crystal	symmetry	theory	net moment [μB/atom]
NiPd4Au	Pmmm	r2SCAN meta-GGA	0.33